At the vdW-DF-C09 level, monoclinic ordered Cs₀.₅K₀.₅LiCdO₂ (Cm, No. 8) shows an electron effective mass of 0.35 electron masses. According to r2SCAN, orthorhombic CuGa₃AsPTe₂ (I2₁2₁2₁, No. 24) (remark: doubtful) has an electron effective mass of 0.17 electron masses. At the r2SCAN level, tetragonal NaTaN₂ (I4̄2d, No. 122) shows an electron effective mass of 0.71 electron masses. At the optB88-vdW level, CsRbHg3Sn2S8 (P1) shows an electron effective mass of 0.28 electron masses. At the r2SCAN level, orthorhombic Bi₃InTe₆ (Cmc2₁, No. 36) (remark: doubtful) shows an electron effective mass of 0.18 electron masses. At the r2SCAN level, trigonal ordered Na₀.₅Li₀.₅CaInF₆ (P3, No. 143) shows an electron effective mass of 0.60 electron masses. At the TM level, In6Ga2TeSe7 (Cm) shows an electron effective mass of 0.13 electron masses. At the r2SCAN level, trigonal BeZn₂SeTe₂ (P3m1, No. 156) shows an electron effective mass of 0.16 electron masses. According to r2SCAN, monoclinic Al₂TeSSe (Cc, No. 9) (remark: doubtful) has an electron effective mass of 0.48 electron masses. At the r2SCAN+rVV10 level, orthorhombic BeHg₂Te₃ (Cmc2₁, No. 36) shows an electron effective mass of 0.07 electron masses. At the r2SCAN+rVV10 level, trigonal SiBiTe₃ (P3̄1m, No. 162) shows an electron effective mass of 0.25 electron masses. At the r2SCAN level, tetragonal ordered Cs₀.₂₅K₀.₂₅Rb₀.₅CaAs (I4mm, No. 107) shows an electron effective mass of 0.26 electron masses. According to LDA, Zn3Se2Te (I-4m2) has an electron effective mass of 0.07 electron masses. According to N12, Cs2SnCl4Br2 (I4/mmm) has an electron effective mass of 0.64 electron masses. At the PBEsol level, ScIn2AlN4 (I-4) shows an electron effective mass of 0.32 electron masses. At the HSE06+D3(BJ) level, an atomically thin sheet of monoclinic GaAlSe₃ (C2/m, No. 12) (1-layer-thick film) shows an electron effective mass of 0.69 electron masses.